WAl5 (P6322), (10-11) surface, outer planes as cut: Al/Al/Al/Al at depths of 0.0/0.3/0.6/1.0 Å, number 2 by rising energy of 3 such terminations, which differ deeper down
functional: rev-vdW-DF2
remark: not checked against measurements
specific surface energy (at mid-range chemical potentials): 1.6 J/m2
specific surface energy (Al-poor limit): 1.6 J/m2
specific surface energy (Al-rich limit): 1.6 J/m2

clean Ru(0001), reaction C2H5S* → C2H4 + SH* at a full inhibitor layer of ethanethiol (bound by EtSH → C2H5S* + ½ H2; 6.3 per nm²), supercell area of 1.57 nm²
functional: RPBE//r2SCAN+rVV10
remark: r2SCAN+rVV10 missed its lab check on layers' densities and losses; a higher saddle may lie on the way; the path was followed in a higher electronic state; the saddle covers only part of the step
reaction barrier: 1.39 eV

bare TiN(100), reaction [C2H3O2]* + Mo(C6H6)2 → [C2H3O2]Mo(C6H6)* + C6H6 at a full inhibitor layer of acetic acid (bound by AcOH → C2H3O2* + ½ H2; 5.6 per nm²), 1.78 nm² cell
functional: r2SCAN+rVV10
remark: not checked against measurements; a structure isn't fully relaxed
ΔE_r for forming the adsorbed products from the non-interacting reactants: 1.41 eV
ΔE_r for non-interacting reactants going to non-interacting products: 1.92 eV

hexagonal La2O3 (P-3m1), Si on La's site next to interstitial O, in its lowest form at each charge
functional: DD-r2SCAN
remark: not checked against measurements
relaxation volume for q = -1, E_F at the VBM: 7.5 Å³
relaxation volume for q = -1, E_F at the CBM: 7.0 Å³
slope of defect formation energy vs. (001) biaxial tensile strain, charge state -1, Fermi level at VBM: 126 meV/%
dE_f/dε for uniaxial stress ∥ [100] (ε > 0 in tension, q = -1, E_F = E_VBM, min. over orientations): -1 meV/%
upper limit over orientations of the formation energy vs. tensile strain slope, uniaxial stress along [100], charge -1, Fermi energy at the valence band edge: 72 meV/%

the gas-phase dissociative electron attachment e⁻ + SH(NEt2) → S(NEt2) + H⁻
functional: r2SCAN-D4//ωB97X-D3(BJ)
remark: not checked against measurements
thermochemical onset at 0 K: 2.07 eV

tetragonal MoSi2(110)/TiN(111) CSL heterointerface (N-terminated TiN) with interstitial B, 1 solute per 0.71 nm², 4:9 surface unit cell match, twist angle 0.1°, TiN strain 0.9% and 0.6%
functional: DFT (r2SCAN)
remark: not checked against measurements; an idealized interface, with no sites tried inside the TiN; the fracture surfaces are metastable
surface segregation energy of an interstitial solute from bulk MoSi2 onto the MoSi2 fracture surface (< 0 when bound): -2.32 eV

Ir_5 cluster on β-Si3N4(10-10) with 4.5 NH2 and 4.5 NH groups per nm², most stable structure located, not reacted with the substrate
functional: r2SCAN+rVV10
remark: this method missed its lab check; an atom lies within the surface; may include a change of the surface itself; rests on an intact structure that is metastable against reacting with the surface
average adatom–adatom binding energy per atom of the cluster, isolated-adatom reference (positive = attractive): 2.17 eV
binding energy of one atom to the rest of the adsorbed cluster, relative to an isolated adatom (positive if bound): 3.01 eV

chlorinated monoclinic HfO2(-111), with 2.3 terminal Cl and 6.9 bridging Cl per nm², etch step *HfCl2 + *O + HF(g) + H2O(g) → *HfCl2-F + *O-H + H2O(g) (HF splitting its H-F bond over HfCl2 and O, with H2O as the proton's relay), at a site where one Hf atom starts bonded to O at 1.98, O at 2.03, O at 2.06, O at 2.17, O at 2.31, Cl at 2.42, Cl at 2.73 Å, 1.31 nm² cell
functional: r2SCAN+rVV10
remark: not checked against measurements; a barrierless path may exist; a better way to the gas may need less; a higher saddle may lie on the way; includes the strain of a crowded layer
maximum energy climb along the path through desorption, from any state to a later one: 1.81 eV